| Crystal | Space group | Method | Result |
|---|---|---|---|
| trigonal Ge<sub>3</sub>TeSe<sub>2</sub> | P-3m1 | optB86b-vdW | volume 25.4 Å³/atom |
| MoAl12 | Im-3 | r2SCAN meta-GGA | bulk modulus 96 GPa |
| ZnGeAsP | I212121 | evGW0 | calculated band gap 1.74 eV |
| tetragonal TaNi<sub>2</sub>Rh intermetallic | I4/mmm | r2SCAN+rVV10 | formation energy -0.41 eV/atom |